Calculated properties

Compound  Space group  Case  Method  Result
CaH2PbO2Br2  Cm  -  DD-PBE0  theoretical maximum bandgap in the neighbourhood of the Fermi energy 4.936 eV; theoretical HOMO-LUMO gap 4.936 eV
Hf₂RhAl₃  #166  Ge substitutional on Al, 16.7% Ge doping  DFT (r2SCAN)  cell length a 5.248 Å; c 12.48 Å; mean dopant-site bond length (CN = 6) 2.618 Å; lattice volume change on a per-atom basis -0.618 %